First-principles data

With r2SCAN+U, we obtain for monoclinic LiMg3O5V in Cm a modulus of rigidity of 121 GPa and a Young's modulus of 290 GPa.